| Crystal | Space group | System | Method | Remark | Result |
|---|---|---|---|---|---|
| (100)-oriented Mg1 Pd4 Pt1 surface | Cmmm | 3.9-Å-thick slab | HISS | doubtful: it includes the strain energy of another functional's geometry | surface energy per unit area 1.53 J/m² |
| ordered Hf0.5Ti0.5FeIrGa | P-4m2 | indium-on-gallium substitution (site 1 of 2), 1 out of 8 | PBEsol+DMFT | - | largest paramagnetic-state d-shell local moment at long times 0.203 μB; largest instantaneous d-electron local moment 1.699 μB |
| Co4 Hf5 Pd1 | P4/mmm | - | DFT-r2SCAN | - | average volume per atom 16.4 A^3/atom |
| C15 TaCo2 | - | lanthanum-on-tantalum substitution, 1 out of 8 | DFT-r2SCAN | doubtful | energy of substitution 2.21 eV |
| BaSrCaPbSe4 | P2/m | - | mBJ | doubtful | electron band mass 0.53 m₀ |
| Ba2 Cu1 N2 | I4/mmm | strontium-on-barium substitution, 1 out of 10 | DFT-r2SCAN | - | lattice parameter a 4.029 Å; unit cell dimension c 12.96 Å; ⟨d_NN⟩ (dopant site, 5-fold coordination) 2.742 Å; relative variation of the volume per atom -1.498 % |
| titanium monotelluride | P4/nmm | - | HSEsol | - | electronic density of states near the Fermi level (within about 0.4 eV) 0.502 states/eV per atom |
| Pd3 Pt3 Zn1 | P63/m | neutral oxygen at an interstitial site, supercell size: 28 atoms | DFT-HSE06 | - | electronic density of states near the Fermi level (within about 0.4 eV) 0.816 states/eV per atom |
| Rb2Mn3O4 | P-1 | Zn substituting for Mn (site 2 of 2), 1 in 12 | DFT-r2SCAN | not the ground state | energy of substitution 0.33 eV |
| (010)-oriented As2 Ga3 In2 N3 surface | Cm | 7.2-Å-thick slab | DFT (LDA) | - | ionization potential 5.29 eV |
| (010)-oriented C1 Ge3 Si1 surface | Cm | 3.7-Å-thick slab | DFT-r2SCAN | - | calculated band gap 0.79 eV |
| NbNiSi | Pnma | (001) surface, 3.5 Å film | DFT-PBEsol | - | surface energy per unit area 2.66 J/m² |
| ordered In0.6Ga0.4As0.3P0.3Sb0.4 | C222 | - | PET-OMat-S (machine-learned potential) | - | bulk modulus B 48 GPa |
| As1 Ba4 | Pm-3m | germanium-on-arsenic substitution, dopant: Ge, 25% | DFT-r2SCAN | doubtful | electronic density of states near the Fermi level (within about 0.4 eV) 1.002 states/eV per atom |
| Mn1 Ni3 | P63/mmc | iron-on-manganese substitution, 1 out of 6 | HSE03 | doubtful: the cell isn't fully relaxed | electronic density of states near the Fermi level (within about 0.4 eV) 0.337 states/eV per atom; electron spin polarization in an energy window around E_F -39.56 %; cell spin magnetic moment 38.18 μB; largest local spin magnetic moment μ_spin 4.051 μB |
| K2NaGaH6 | Fm-3m | - | BLYP | doubtful: it includes the strain energy of another functional's geometry | E_f -0.22 eV/atom |
| (11-20)-oriented iridium monoboride surface | P-6m2 | 4.5-Å-thick slab | DFT-r2SCAN | - | electronic density of states near the Fermi level (within about 0.2 eV) 0.567 states/eV per atom |
| MgTiNi2Sb2 | I-42d | Cu substituting for Ni, 1 in 8 | DFT-r2SCAN | - | energy of substitution 1.37 eV |
| C1 In2 Y6 | Fm-3m | phosphorus-on-carbon substitution, 1 out of 4 | DFT (LDA) | doubtful: it includes the strain energy of another functional's geometry | energy of substitution -0.76 eV |
| Sc2Ni6B | Fm-3m | - | PET-OMat-S (machine-learned potential) | - | lowest zone-center optical phonon frequency (negative if imaginary) 110.9 cm^-1 |
| Co1 O2 Rb5 Te1 | P4/mmm | neutral rubidium-site vacancy (13-fold site), pure-element reservoirs, 36-atom supercell | DFT-PBEsol | - | formation enthalpy 1.07 eV |
| Au1 Sb1 Sn1 | F-43m | - | r2SCAN+D3(BJ) | - | electronic density of states near the Fermi level (within about 0.4 eV) 0.346 states/eV per atom |
| S1 Se1 Sn1 Zn1 | - | cadmium-on-zinc substitution in a sheet, 1 out of 9 | AM05 | doubtful | ionization potential 5.61 eV |
| Ag3 Al2 Au1 | Amm2 | - | MACE-MPA-0 (machine-learned potential) | - | E_f -0.15 eV/atom |
| Pd1 Sc2 Zn5 | P21/m | yttrium-on-scandium substitution (10-fold site), 1 out of 8 | PET-OMAD-S (machine-learned potential) | - | energy of substitution 0.16 eV |
| Hf3 Pt1 S8 | P2/m | - | MACE-MPA-0+D3(BJ) (machine-learned potential) | - | G_VRH 20.87 GPa; VRH Young's modulus 53.82 GPa; Poisson's ratio ν_H in the Hill approximation 0.289 |
| Ga1 Si1 Zr4 | I422 | neutral zirconium interstitial, pure-element reservoirs, 24-atom supercell | DFT-HSE06 | doubtful: it includes the strain energy of another functional's geometry | formation enthalpy 5.05 eV |
| Bi2 Ca1 F8 | - | (100) slab, approximately 8 Å thick, indexed in the ordered unit cell, with Cl on the outermost F sites | DFT-PBEsol | - | avg. NN distance r_NN 2.307 Å; distance between the outermost atomic planes 9.402 Å; distance from a substituted site to the nearest host atom in the film 2.493 Å |
| (100)-oriented Al1 Ba1 F1 Si1 surface | P4/nmm | 12.6-Å-thick slab | DFT-HSE06 | - | EA 3.08 eV |
| Sb3 Sc2 Te1 Y2 | Cmmm | - | SG4 | - | electronic density of states near the Fermi level (within about 0.4 eV) 0.358 states/eV per atom |
| Cu1 Mo1 Ti1 Zr1 | F-43m | magnesium-on-titanium substitution, 1 out of 8 | DFT-r2SCAN | - | lattice parameter a 6.409 Å; ⟨d_NN⟩ (dopant site, 8-fold coordination) 2.834 Å; relative variation of the volume per atom 0.214 % |
| Ag1 Ca2 P3 Zn2 | P63/mmc | neutral phosphorus on the zinc site, pure-element reservoirs, 48-atom supercell | optPBE-vdW | doubtful: it includes the strain energy of another functional's geometry | formation enthalpy 2.39 eV |